Compound & Case & Functional & Remark & Isotropic hyperfine coupling constant of ¹⁷⁷Hf [MHz] & ¹⁷⁷Hf dipolar HFC A$_{dip}$ (A∥ = A$_{iso}$ + 2A_dip) [MHz] \\
\hline
m-hafnium dioxide & In-Li pair (In$_\text{Hf}$–Li$_\text{i}$), charge -1, spin 1/2, about C1 symmetry, nucleus: Hf with 7 O at 2.04 to 2.24 Å, 3.6 Å from the atom with the most spin & PBEsol on HSE06 geometries & hardly checked against measurements for such a metal; this charge is never the stable one; the orbital term is left out, and may be large; the isotropic part lacks core polarization & 8.52 & -0.34 \\